DFT results

adsorbed NH layer on Mo–N-terminated β-phase Mo2N(001), supercell area of 1.08 nm²
functional: rev-vdW-DF2
work function at an adsorbate density of 0.9 nm⁻²: 3.98 eV
mean net charge per adsorbate from Bader analysis, coverage 0.9 per nm²: -0.95 e
work function at an adsorbate density of 3.7 nm⁻²: 3.52 eV
mean net charge per adsorbate from Bader analysis, coverage 3.7 per nm²: -0.95 e
work function at an adsorbate density of 5.6 nm⁻²: 3.36 eV
mean net charge per adsorbate from Bader analysis, coverage 5.6 per nm²: -0.98 e